First-principles data

compound	space group	system	theory	remark	result	lab value
tantalum niobium nitride (TaNb₂N₃)	Amm2, No. 38	(010) surface plane, film thickness 4.4 Å	rev-vdW-DF2	doubtful: it includes the strain energy of another functional's geometry	surface energy per unit area 3.43 J m⁻²	-
lanthanum yttrium oxide (001)	C2/m, No. 12	film thickness 17.2 Å	vdW-DF-C09	doubtful: it includes the strain energy of another functional's geometry	surface energy per unit area 1.07 J m⁻²	-
AlB₃N₄	Pm, No. 6	-	GGA-PBEsol	-	calculated bandgap 2.59 eV	-
Ga₂NbSbO₈	Cm, No. 8	neutral O vacancy (site 8 of 8), 36 atoms per supercell	HSE06@PBE	-	calculated largest energy gap near the Fermi level 2.501 eV; calculated E_LUMO − E_HOMO 1.793 eV	-
Ta₂CN	Pmma, No. 51	H-for-N substitution, site fraction 1/8	GGA-PBE	doubtful: it includes the strain energy of another functional's geometry	energy of substitution 3.42 eV	-
Zr-Ti-Nb compound ZrTiNb	P6̄m2, No. 187	-	LAK	doubtful: it includes the strain energy of another functional's geometry	mixing enthalpy with respect to P6̄m2 ZrTi₂ and P6̄m2 ZrNb₂ 28.57 meV per atom	-
Ga₅PAs₄	Cm, No. 8	Hg-for-Ga substitution (site 3 of 5), site fraction 1/15	GGA-PBEsol	-	energy of substitution 1.48 eV	-
rock-salt hafnium nitride (001)	Fm3̄m, No. 225	film thickness 11.2 Å	BLYP	-	density of states within about 0.2 eV of the Fermi energy 0.318 states/eV per atom	-
Mg3ZnCd2S3Se3	P31m	-	GGA-PBEsol	-	hole effective mass (harmonic mean over directions) 0.345 m0; Hill-averaged shear modulus G_H 17.57 GPa; modulus of elasticity (Hill average) 47.70 GPa; max. Γ phonon freq. (computed cell) 326.0 cm^-1; mixing enthalpy with respect to P3m1 MgZnSSe and P3m1 MgCdSSe -4.310 meV per atom; Voigt-Reuss-Hill Poisson ratio ν_VRH 0.358	-
VWGe₂Si₂ (010)	Cmmm, No. 65	film thickness 16.1 Å	WC	doubtful: it includes the strain energy of another functional's geometry	surface energy per unit area 1.95 J m⁻²	-
tantalum tungsten selenide (TaWSe₄)	P6̄m2, No. 187	neutral Se vacancy (next to 3 Ta), 24-atom supercell, referenced to the pure elements	PBE+D3(BJ)	-	formation energy E_f 2.93 eV	-
Ga5P2As3	R3m	S substituting for P (site 2 of 2), 1 in 8	PET-MAD-S 1.6+D3(BJ) (machine-learned potential)	-	energy of substitution -0.14 eV	-
cadmium manganese telluride (CdMnTe₂)	P3̄m1, No. 164	(112̄0) surface plane, film thickness 4.1 Å	DFT-LDA	-	VBM depth below vacuum 5.21 eV	-
AuGe2	Fm-3m	-	DFT-LDA	-	calculated bandgap 0.00 eV	-
ZrVP	Pnma	-	PET-MAD-S 1.6 (machine-learned potential)	-	enthalpy of formation -1.23 eV/atom	-
Na-Cd-Pb compound Na₂CdPb	F4̄3m, No. 216	neutral Cd vacancy, 32-atom supercell, referenced to the pure elements	r2SCAN meta-GGA	-	formation energy E_f 0.62 eV	-
InGa3As3Sb	Cm	(010) surface, 4.2 Å film	GGA-PBEsol	-	avg. NN distance r_NN 2.459 Å; height difference between the highest and lowest nuclei in the film 3.216 Å; closest atom–atom distance 2.401 Å	-
Li2VAlO4	Pmmn	(100) surface, 8.1 Å film	GGA-PBEsol	-	electron affinity χ 2.37 eV	-
GaAlPSb (112̄0)	R3m, No. 160	film thickness 4.1 Å	GGA-PBE	-	VBM depth below vacuum 5.39 eV	-
Nb	Im-3m	(001) surface, 11.4 Å film	GGA-PBEsol	-	density of states within about 0.2 eV of the Fermi energy 1.200 states/eV per atom	-
C	Fd-3m	(111) surface, 18.6 Å film, hydrogen-capped	HSE06@PBE	-	calculated minimum direct energy gap 3.257 eV	bulk C (diamond, Fd-3m): smallest direct gap 7.2 eV (298 K)
hafnium tungsten nitride (HfWN₂)	P6̄m2, No. 187	O-for-N substitution, with 12.5% oxygen	GGA-PBE	-	unit-cell parameter a 2.953 Å; c lattice constant 5.900 Å; mean distance between the dopant and its 6 nearest neighbours 2.281 Å; change in average atomic volume 0.427 %	-
2H-molybdenum diselenide	P6₃/mmc, No. 194	Sb-for-Mo substitution, site fraction 1/8	TPSS	doubtful: it includes the strain energy of another functional's geometry	energy of substitution 4.51 eV	-
MnP-type PdGe	Pnma	(001) surface, 12.4 Å film	GGA-PBEsol	-	work function Φ 4.54 eV	-
PtFe	R-3m	(10-10) surface, 4.7 Å film	GGA-PBE	-	net magnetic moment μ 1.73 μB per atom	-
Sn₃CGe₂	P3m1, No. 156	neutral Sn vacancy (next to 1 C), 24 atoms per supercell	DFT-LDA	doubtful	density of states within about 0.4 eV of the Fermi energy 0.331 states/eV per atom	-
cubic Laves phase NaAu₂	-	In-for-Au substitution, site fraction 1/16	GGA-PBE	-	energy of substitution 0.10 eV	-
scandium aluminum nitride (ScAlN₂)	P3m1, No. 156	(112̄0) surface plane, film thickness 10.0 Å	GGA-PBEsol	-	electron affinity χ 2.09 eV	-
In₇PAs₆	R3, No. 146	Pb-for-In substitution (site 1 of 3), site fraction 1/14	DFT-LDA	doubtful	total magnetic moment per cell 0.012 Bohr magnetons; maximum spin magnetic moment on a single atom 0.002 Bohr magnetons	-
iridium silicide (IrSi₂)	Fm3̄m, No. 225	(111) surface plane, film thickness 9.8 Å	r2SCAN meta-GGA	-	avg. NN distance r_NN 2.426 Å; height difference between the highest and lowest nuclei in the film 8.051 Å; closest atom–atom distance 2.414 Å	-
W-Mo-Al compound WMoAl₁₀	P312, No. 149	Pb-for-Al substitution (site 2 of 5), site fraction 1/30	GGA-PBE	-	density of states within about 0.4 eV of the Fermi energy 0.212 states/eV per atom	-
Ca₃SSe₂	P6̄m2, No. 187	-	GGA-PBE	-	bulk modulus B_0 50 GPa	-